With r2SCAN+rVV10 on r2SCAN geometries, we obtain for a single Ge interstitial in amorphous SiO2 containing one OH group for every six Si atoms (charge state q = 0, lowest-energy site per supercell, averaged over supercells) (remark: not checked against measurements; the glass is a bond-switching model) a solution energy (against bulk Ge) of 0.98 eV and a solution energy (against a free Ge atom) of -3.07 eV.